Computed values

1. InGaZnO4 (indium gallium zinc oxide) (P2/m, No. 10), Zn-N pair (Zn_Ga–N_O), Ga and Zn ordered in rows, charge +3, spin 1/2, on the O site with 1 Ga and 3 In at a mean 2.15 Å, about C1 symmetry, nucleus: In with 6 O at 2.12 to 2.32 Å, 3.07 Å from the atom with the most spin: PBEsol on HSE06 geometries ¹¹⁵In nuclear quadrupole coupling constant 180 MHz, net unpaired spin inside the atomic Voronoi polyhedron 0.005 electrons
2. bixbyite In2O3 (Ia-3), Fe on In's site, charge +1, spin 2, on the In site with 6 O at a mean 2.19 Å, about C2 symmetry, nucleus: In with 6 O at 2.12 to 2.39 Å, 3.85 Å from the atom with the most spin, mean of 2 alike: PBEsol on HSE06 geometries ¹¹⁵In nuclear quadrupole coupling constant 241 MHz, net unpaired spin inside the atomic Voronoi polyhedron 0.004 electrons